compound; symmetry; case; method; remark; result
Al4Ni2TaTi; No. 25; -; PBE; -; electronic density of states near the Fermi level (within about 0.4 eV) 0.771 states/eV per atom
aluminium oxide; No. 148; Ge dopant on an Al site (site 2 of 3), dopant: Ge, 6.25%; PBE; -; "total spin magnetic moment of the cell 0.998 μB; maximum site-projected spin moment 0.368 μB"
Ga2InP3; No. 44; (010)-oriented surface, 17.7 Å thin film; PBE; doubtful: it includes the strain energy of another functional's geometry; γ_surf 0.70 J/m^2
ScCu2N2Cl; P-6m2; -; PET-MAD-S 1.6 (machine-learned potential); -; mean atomic volume 12.8 Å3/atom
Si5C3Ge2; R3m; neutral C-on-Si antisite (site 5 of 5), 30-atom cell, from the pure elements; PBE; doubtful: it includes the strain energy of another functional's geometry; E_f 3.66 eV
AlGaB4N6; No. 8; -; r2SCAN; -; "calculated largest Eg near the Fermi energy 4.924 eV; calculated gap between the highest occupied and lowest unoccupied levels 4.924 eV"
SnGe2Si3N8; Pm; Hf substituting for Si (site 1 of 3), 1 in 6; PBE0@PBE; -; "calculated largest Eg near the Fermi energy 4.422 eV; calculated gap between the highest occupied and lowest unoccupied levels 4.422 eV"
Al5Ni3Fe2; No. 12; (010)-oriented surface, 4.0 Å thin film; PET-OMat-S (machine-learned potential); -; γ_surf 1.80 J/m^2
MoSSe; No. 164; -; MACE-MPA-0+D3(BJ) (machine-learned potential); -; mean atomic volume 19.0 Å3/atom
BaCeO2F2; R3m; (11-20) surface, 4.1 Å film; PBE+U; -; calculated energy gap 2.55 eV
tetragonal BaO2; I4/mmm; (001) surface, 10.1 Å film; MACE-MPA-0 (machine-learned potential); -; γ_surf 0.40 J/m^2
In2AlGa3N6; No. 157; -; PET-MAD-S 1.6 (machine-learned potential); -; "isotropic shear modulus μ (Hill approximation) 90.27 GPa; E_Hill 230.7 GPa; elastic constant C11 302.3 GPa; elastic constant C12 118.2 GPa; elastic constant C13 97.40 GPa; elastic constant C33 327.8 GPa"
indium monosulfide; No. 194; 2D form, 4-layer-thick film; PBE0@PBE; -; EA 4.25 eV
AlScBr5Cl; No. 1; -; PET-OMat-S (machine-learned potential); -; heat of formation -1.52 eV atom⁻¹
BaCsSb4; No. 6; neutral Ba vacancy, 36-atom simulation cell, with respect to the elemental phases; PBE; -; E_f 3.23 eV
orthorhombic OsB2; Pmmn; neutral B interstitial, 24-atom cell; PBEsol; -; electronic density of states near the Fermi level (within about 0.4 eV) 0.233 states/eV per atom